DFT results

PrCo4B4 in P42/n by r²SCAN -> density 7.45 g/cm³, energy above competing phases 6 meV/atom, states at Fermi level 0.39 per eV per atom
BaAsSe3 in P21/c by r2SCAN+rVV10 -> density 5.19 g/cm³, cohesive energy 3.73 eV/atom
SrPd2As2 in I4/mmm, (116) surface by r²SCAN -> surface energy 0.71 J/m2
In5Ir2Zr4 in P2/m by r²SCAN -> formation energy -0.61 eV/atom
NiAs-type BiRh in P6_3/mmc by GGA-PBE -> density 11.99 g/cm³, energy above competing phases -14 meV/atom, cohesive energy 4.28 eV/atom, states at Fermi level 0.70 per eV per atom; vs experiment: density = 12.5 g/cm³ (powder, 293 K, annealed at 250 C, immersion in CCl4)
Na3DyCl6 in P-31c, element: Na, temperature: 600, vacancies: 2 by PET-OMat corrected by r2SCAN+rVV10, by classical dynamics -> activation energy of Na's diffusion with 2% of its sites empty, in dynamics under a potential corrected by DFT 0.46 eV
AlCuMg in Imma by r²SCAN -> calculated band gap 0.00 eV
ThCu2Tl2Se4 in C2/m by HSE -> calculated least direct gap 1.75 eV